Simulation summary

At the r2SCAN+rVV10 level, CdIn₂SnP₄ (I4̄2m) shows a shear elastic modulus of 32 GPa and a modulus of elasticity of 84 GPa. According to r2SCAN+rVV10, Au₂GeTe₂Se (Imm2) has a shear elastic modulus of 14 GPa and a modulus of elasticity of 40 GPa. According to r²SCAN, L12 Fe₃Ge has a shear elastic modulus of 74 GPa and a modulus of elasticity of 193 GPa. At the r2SCAN+rVV10 level, Tb₇Cu₃Te₁₂ (P1) shows a shear elastic modulus of 23 GPa and a modulus of elasticity of 59 GPa. According to r²SCAN, hR24-WB3 (R-3m) has a shear elastic modulus of 254 GPa and a modulus of elasticity of 595 GPa. At the r²SCAN level, Pb2UO2(PO4)2 (P-1) shows a shear elastic modulus of 23 GPa and a modulus of elasticity of 60 GPa. At the r²SCAN level, K₂Zr₂O₅ (Pnna) shows a shear elastic modulus of 43 GPa and a modulus of elasticity of 110 GPa. At the r²SCAN level, rock-salt SrO (Fm-3m) shows a shear elastic modulus of 60 GPa and a modulus of elasticity of 148 GPa. Measurements on SrO (Fm-3m) find a shear modulus of 59 GPa (cubic, 293 K, polycrystal average from single-crystal data) and a Young's modulus of 143 GPa (cubic, polycrystal, 293 K).